We ran HSE06 hybrid DFT on a Sb substitutional on Sn (next to 1 Pt and 1 Sn) in Sr3PtSn3 [P-1] (1 out of 12) and found that its energy of substitution is -0.69 eV.
When Ge substituting for Al in NbCo4Al [F-43m] (1 in 4) is calculated with MS0, the N(E) within ~0.4 eV of EF is 0.600 states/eV per atom, the spin polarization near the Fermi level is 12.67 %, the net magnetic moment of the simulation cell (spin only) is 16.5 μB and the maximum spin magnetic moment on a single atom is 1.163 μB.
When a Ti substitutional on Ta in Ta4AlGe [P4/mcc] (1 out of 16) is calculated with r2SCAN+SOC, the N(E) within ~0.4 eV of EF is 0.549 states/eV per atom.
When a Bi substitutional on Ti (site 2 of 2) in TiAl3 (titanium trialuminide) [I4/mmm] (doped with 12.5% bismuth) is calculated with DFT-LDA, the N(E) within ~0.4 eV of EF is 0.394 states/eV per atom.